DFT results

Crystal	System	Functional	Remark	Change in apparent activation energy relative to the clean surface, both measured from the gas phase [eV]
CH3OH* dissociation to CH3O* and H* on the Mo(321) surface at a Cp precoverage of 2.4 nm⁻²	in-plane cell area 1.67 nm²	rev-vdW-DF2	this method missed its lab check on clean surfaces' barriers; the layer has a lower arrangement that the search missed; the clean surface's cell may differ in width	0.35
reaction Ru(CH2CHCHCH2)(PhEt)* + O* → Ru(PhEt)* + CH2CHCHCH2O* on Ru(10-15) precovered with 5.9 O per nm²	1.69 nm² cell, PhEt: ethylbenzene	optB88-vdW//rev-vdW-DF2	the same calculation in rev-vdW-DF2 missed its lab check on clean surfaces' barriers; the layer rearranges into a higher form than its reference, and a lower one may exist; the search may have missed a lower arrangement of the layer; only an estimate, as no saddle converged; the clean surface's cell may differ in width; the clean surface's value is doubtful	1.66